formula  space group  case  method  result
orthorhombic ZrPd2Cu  Pmmn  -  r²SCAN  unit-cell parameter a 4.590 angstrom; lattice constant b 5.570 angstrom; lattice parameter c 4.862 angstrom
tetragonal Hf3Ge2  P4/mbm  Ag-on-Hf substitution (Ag(Hf)) (4-fold site), on 1 of 18 sublattice sites  r²SCAN  unit-cell parameter a 7.092 angstrom; lattice parameter c 3.711 angstrom; average distance from the dopant site to its 4 nearest neighbors 2.809 angstrom; volume change per atom -0.477 %